Calculated properties

With MACE-MPA-0 (machine-learned potential), we obtain for Ca1 O6 Sc2 Ti1 (R3, no. 146) an atomic volume of 12.2 Å3/atom.